Simulation summary

tetragonal BeZnGe2Sb4 in I-4 was studied in r²SCAN, where its energy of formation equals 0.0 eV/atom.

Within MACE-MPA-0 (machine-learned potential), cubic CdRhNiPb in F-43m is found to have an energy of formation of 0.1 eV/atom.

Within PET-MAD-S 1.6 (machine-learned potential), monoclinic K2InBr5 in C2 is found to have an energy of formation of -1.6 eV/atom.

tetragonal NiPdAu2Sn8 in I4/mmm was studied in HSE06, where its energy of formation equals -0.2 eV/atom.

CdSc3N in Pm-3m was studied in SCAN, where its energy of formation equals -1.2 eV/atom.

Within LDA, monoclinic AgAlTe2O8 in C2/m (remark: doubtful: it includes the strain energy of another functional's geometry) is found to have an energy of formation of -1.4 eV/atom.

ZrTiNbN3 in P3m1 was studied in vdW-DF3-opt1, where its energy of formation equals -1.8 eV/atom.

rhombohedral K5H4F in R-3m was studied in SevenNet-0 (machine-learned potential), where its energy of formation equals -0.7 eV/atom.

orthorhombic BaPbSnO4 in Cmcm was studied in optB88-vdW (remark: doubtful: it includes the strain energy of another functional's geometry), where its energy of formation equals -2.1 eV/atom.

Within MACE-MPA-0 (machine-learned potential), monoclinic Pb2Sn2S3Te in Cm is found to have an energy of formation of -0.4 eV/atom.

Within r2SCAN+SOC, TaRh3Zn2 in P4/mmm is found to have an energy of formation of -0.6 eV/atom.

Within GGA-PBEsol, tetragonal Sn3Si7 in I-4m2 is found to have an energy of formation of 0.1 eV/atom.